Computed values

A Si dangling bond (backed by three Si, a centre of the Pb family) with Al in place of the Si near the interface of SiO$_2$/Si(001) (model 3) (z = 0.9 Å into Si, with z = 0 at interface 1) was studied in HISS (remark: one site in one model; shallow levels aren't counted), where its q for all E$_F$ within the Si band gap equals 0.00 e.
The band of the O-H stretch of weakly hydrogen-bonded OH bonded to two Zn (one mode per cell) at the reacting site after the step O-H* + O-AlCl2* → (O)2AlCl* + HCl (earlier: AlCl3 monomer binds at O-H and loses Cl as HCl) on a-InGaZnO$_4$ surface at a coverage of 6.9 OH/nm² (cell area 1.2 nm²) was studied in DFT-PBEsol (remark: one small patch, and a learned potential made the glass; other bonds also changed, which the equation doesn't show; the product may have lower forms), where its avg. bond length (stretching bonds) equals 0.986 Å.
SiBrI adsorbed on Si-terminated ZrSi2(021) (axes c < a < b) was studied in RPBE//rev-vdW-DF2 (remark: the same calculation in rev-vdW-DF2 missed its lab check), where its formation energy (gas-phase reference states: HBr, SiH$_4$, HI, H$_2$) equals -1.75 eV.
Within r2SCAN+rVV10, the removal of one surface atom as GeF4(g) on Si$_{0.5}$Ge$_{0.5}$(100) p(2×2) buckled-dimer surface with 6.5 HF nm⁻² adsorbed on the initially clean surface (1.23 nm² surface cell) (remark: not checked against measurements; a rebuilt layer, which a real surface needn't reach; an upper bound; one random arrangement of the alloy) is found to have a ΔE$_{removal}$ at the most favorable site found, with any ligands drawn from the surface of 6.93 eV.
A Ga atom (bonded to 4 O; 2.49 Å from the defect) at interstitial H (charge +1; as a hydroxyl; nearest metals Ga at 2.5 Å, Ga at 2.5 Å, Zn at 2.6 Å, In at 2.7 Å and In at 2.7 Å) in amorphous In-Ga-Zn oxide (In:Ga:Zn = 2:1:2) was studied in DFT (r2SCAN) (remark: not checked against measurements; a learned potential made the glass; includes a lasting rearrangement of the glass; without the cell's charged background, about 0.2 eV higher per unit of positive charge; with the core hole its sign may differ), where its initial-state Ga 1s core-level binding energy shift relative to the Ga average in the defect-free film equals 0.16 eV and its initial-state contribution to the Ga 1s binding energy shift, referenced to the same atom with no defect present equals -0.30 eV.
Gd replacing Hf in t-HfO$_2$ was studied in DD-RSH-CAM, where its Gd off-site displacement, q = +1 equals 0.11 Å.
Within PBEsol on rescaled r2SCAN geometries, an unsupported Ø 2.05 nm nanowire with [110] axial orientation, made of Au in Fm$\bar{3}$m (55 atoms in one repeat length) (remark: this method missed its lab check on elements' work functions) is found to have a work function of 5.20 eV.
BAs (space group F-43m) doped with Te to 2.3×10²¹ cm⁻³ (6.25% substitution of As) (periodic neutral impurities, r2SCAN lattice of the undoped host, spin-orbit coupling neglected) was studied in TASK on r2SCAN geometries (remark: not checked against measurements), where its impurity scattering potential for electrons (rms matrix element times cell volume) at q = 1.31 Å⁻¹ and 0.22 eV from the conduction band edge equals 7 eV Å³.
Within RPBE//rev-vdW-DF2, breakdown of CH$_3$C already adsorbed on iridium (100) into CH$_3$* and adsorbed C (remark: not checked against measurements) is found to have an energy of reaction with all species adsorbed separately of 0.52 eV.
a SiH adsorbate on Si-terminated Mo$_3$Si(110) bearing 4.4 Cl atoms nm⁻² (surface cell area 1.35 nm²) was studied in rev-vdW-DF2 (remark: this method missed its lab check on clean surfaces), where its formation energy relative to SiH$_4$(g) and H$_2$(g) equals -0.86 eV.
Within DFT (r2SCAN), an O atom (bonded to 1 Ga and 3 Zn; 3.34 Å from the defect) (the lower in shift of 2 such) at interstitial H (charge -1; as a hydroxyl; nearest metals Zn at 2.4 Å, Ga at 2.4 Å, Zn at 2.4 Å, Zn at 2.6 Å and Ga at 3.2 Å) in amorphous Ga-Zn oxide (Ga:Zn = 1:1) (remark: not checked against measurements; a learned potential made the glass; metals trap two of the electrons; includes a lasting rearrangement of the glass; without the cell's charged background, about 0.2 eV higher per unit of positive charge; with the core hole its sign may differ) is found to have an initial-state O 1s core-level binding energy shift relative to the O average in the defect-free film of -0.27 eV and an initial-state contribution to the O 1s binding energy shift, referenced to the same atom with no defect present of -0.08 eV.
The band of the antisymmetric C-H stretch of CH3 bonded to three Mo (the higher in wavenumber of 2 such; one mode per cell) at the reacting site after the step NMe2* → NMe* + CH3* (earlier: NMe2 is adsorbed alone) on clean Mo(110) surface (cell area 1.1 nm²) was studied in DFT-PBEsol (remark: the product may have lower forms), where its avg. bond length (stretching bonds) equals 1.130 Å.
Within DFT (r2SCAN), Ta-doped Zn$_2$SnO$_4$ (P$_{4122}$), 12.5% Ta_Zn, 3.1×10²¹ cm⁻³ (charge-neutral periodic doping, site bonded to 6 oxygen atoms, cell fixed to the undoped r2SCAN lattice, dopant site symmetry 1, no spin-orbit interaction) (remark: not checked against measurements; its carriers are neither clearly free nor bound) is found to have a Ē_d,maj − E$_V$ of the lowest Ta d level in the CB of 3.19 eV, a bottom of the lowest-lying majority-spin tantalum d band in the conduction band above the valence-band edge of 3.02 eV, a top of the lowest spin-majority Ta d-derived band in the CB, measured from the VBM of 3.31 eV, a degree of filling of the lowest majority-spin tantalum d impurity level in the conduction band of 87 % and a localization on Ta of the lowest majority-spin Ta d level in the CB of 69 %.
Within DFT-PBEsol, the band of the O-H stretch of OH bonded to Hf (the 3rd highest in wavenumber of 3 such; one mode per cell) at the reacting site before the step Hf-O-H* + Zr(NMe2)4 → Hf-O-Zr(NMe2)3* + HNMe2 (earlier: HfCl4 binds at O-H and loses Cl as HCl, then H2O replaces the grafted group's Cl with OH, releasing HCl (three times)) on α-cristobalite SiO$_2$(101) surface with 4.9 single silanol groups per nm² (cell area 1.6 nm²) (remark: not checked against measurements) is found to have an IR band intensity per simulation cell (electric field along the surface normal) of 23 km/mol.
An O atom (bonded to 3 In; 3.46 Å from the defect) at interstitial H (charge +1; as a hydroxyl; nearest metals In at 2.6 Å, In at 2.8 Å, In at 2.9 Å, In at 2.9 Å and In at 3.1 Å) in amorphous In-Zn oxide (In:Zn = 5:1) was studied in DFT (r2SCAN) (remark: such values missed their lab check; a learned potential made the glass), where its ¹⁷O quadrupole coupling constant (C_Q) equals 5.14 MHz and its EFG asymmetry parameter η equals 0.14.
Within rev-vdW-DF2, *SiH$_3$CH$_3$ → *CH$_3$ + *SiH$_3$ on the Si-terminated (110) facet of Mo$_5$Si$_3$ (remark: not checked against measurements) is found to have an energy of reaction with all species adsorbed separately of -0.20 eV.
Within transition-state theory on r2SCAN+rVV10, the reaction SiH3Cl(g) → SiH2Cl* + H* (dissociative adsorption) at two top atoms that face each other across a trough (bare Si and bare Si) on otherwise H-covered Si(110) (1.25 nm² cell) (remark: this method missed its lab check on barriers) is found to have a log₁₀ of the rate of crossing the barrier from the gas, per free site, in s⁻¹, at p = 1 Torr and T = 400 °C of 2.8, a log₁₀ of the rate of crossing the barrier from the gas, per free site, in s⁻¹, at p = 1 Torr and T = 600 °C of 2.8, a log₁₀ of the rate of crossing the barrier from the gas, per free site, in s⁻¹, at p = 1 Torr and T = 800 °C of 2.8, a log₁₀ of the rate of crossing the barrier from the gas, per free site, in s⁻¹, at p = 1 Torr and T = 1000 °C of 2.9, a log10[k(400 °C)/s⁻¹], starting from the adsorbed state of 10.9 and a log10[k(600 °C)/s⁻¹], starting from the adsorbed state of 11.1.
Within RPBE on rescaled r2SCAN geometries, a free-standing (110) nanofilm (thickness 0.63 nm) of PtAl$_2$ in Fm$\bar{3}$m (conduction along [1$\bar{1}$0] at 300 K, 3 atomic planes thick) (remark: not checked against measurements) is found to have a ballistic conductance per unit width G/W of 5.90 G₀/nm, a ballistic conductance per unit cross-sectional area of 0.721 ×10¹⁵ S/m², a specific ballistic conductance (G/A) divided by its bulk value of 0.833 and a conductivity normalised by its bulk value at the same constant τ of 0.603.
An O atom (bonded to 2 Ga and 2 Zn; 3.07 Å from the defect) at interstitial H (charge +1; as a hydroxyl; nearest metals Ga at 2.4 Å, Ga at 2.4 Å, Zn at 2.6 Å, Zn at 2.7 Å and In at 2.8 Å) in amorphous In-Ga-Zn oxide (In:Ga:Zn = 1:2:1) was studied in DFT (r2SCAN) (remark: such values missed their lab check; a learned potential made the glass), where its ¹⁷O quadrupole coupling constant (C_Q) equals -3.08 MHz and its EFG asymmetry parameter η equals 0.17.
An ordered alloy with Cd on 1 of 16 W sites in W in Im-3m (neutral W15Cd cell of symmetry Pm-3m, in tension along [100], other stresses relaxed) was studied in DFT (r2SCAN), where its lateral strain normal to both the tensile axis and [010] at 15% elongation equals -4.9 %, its lateral strain normal to both the tensile axis and [010] at 17.5% elongation equals -5.8 %, its lateral strain normal to both the tensile axis and [010] at 18.8% elongation equals -6.3 % and its lateral strain normal to both the tensile axis and [010] at 20% elongation equals -6.9 %.
α-Ga2O3 (R-3c) with Ta on 3.12% of the Ga sites (1.3×10²¹ cm⁻³) (periodic array of neutral dopants, at the undoped r2SCAN lattice, site symmetry 1, no spin-orbit coupling) was studied in DFT (r2SCAN) (remark: not checked against measurements; another form is close in energy, and other methods may prefer it; one dopant per cell can't show mixed charge states), where its number of free electrons donated by each dopant atom equals 1.
Within TASK, interstitial O at the interface between SiO$_2$ and Si$_{0.5}$Ge$_{0.5}$(001) strained to the Si lattice (depth 0.9 Å in Si$_{0.5}$Ge$_{0.5}$ from interface 2, 1 Ge + 1 Si neighbours for q = 0, 2 Si for q = -2) (remark: one site in one model; its rebonding leaves an atom further out short of a bond; its depth differs with its charge; the same calculation in HSE06 missed its lab check) is found to have an effective electron correlation energy, U_eff, of the defect in charge state -1 of -0.77 eV.
Within rev-vdW-DF2 with spin-orbit coupling, bilayer WSi$_2$N$_4$ in the parallel AbBcBbA BcCaCcB configuration (compressed along the stacking direction at 1 GPa, stacking written bottom first, anions in caps) (remark: not checked against measurements) is found to have a calculated VBM–CBM gap of 1.9 eV.
Within LAK on r2SCAN geometries, a Ga atom (neighbours O at 1.84, 1.84 and 1.87 Å; nearest metal Zn at 2.79 Å; 1.93 Å from the defect) with the most spin in its sphere at an O vacancy with one H 3.9 Å away (charge 0; as H on metal; the missing O was bonded to 2 Ga and 1 Zn; the metals nearest to the vacant site are Zn at 1.4 Å, Ga at 1.9 Å, Ga at 2.3 Å, Zn at 3.1 Å and Zn at 3.7 Å) in non-crystalline In–Ga–Zn oxide with [In]:[Ga]:[Zn] = 1:3:2 (remark: not checked against measurements; a learned potential made the glass; the isotropic part lacks core polarization; this form is never the stable one in HSE06) is found to have an isotropic ⁶⁹Ga hyperfine interaction A$_{iso}$ of 1393 MHz, a smallest-magnitude principal component of the ⁶⁹Ga HFC tensor of 1318 MHz, an intermediate-magnitude principal component of the gallium-69 hyperfine interaction of 1320 MHz and a largest-magnitude principal component of the gallium-69 hyperfine interaction of 1540 MHz.